crystal; system; functional; remark; segregation energy from its most stable form, off the lattice sites beside an empty Cu site, in bulk CuAl2 (negative if bound) [eV]
S substituting for Cu at the coincidence interface of Al-terminated θ-CuAl₂(001) with O-terminated α-quartz SiO₂(0001); substituting for Cu 1.1 Å from the interface plane, one solute atom per 1.08 nm², matched at 3:5 surface cells, rotated by 15°, SiO2 strained by 3.5% and -0.4%; r²SCAN; "not checked against measurements; an idealized interface, with no sites tried inside the SiO2; the partner has distorted"; -2.11